Calculated properties

Formula & Symmetry & Theory & Polarization contrast in reflectance at 555 nm [points] \\
\hline
GaTa4Te4Se4 & F-43m & r2SCAN+rVV10 & 0 \\
Rb₃In₂Sb₂ & Immm & r2SCAN+rVV10 & 29 \\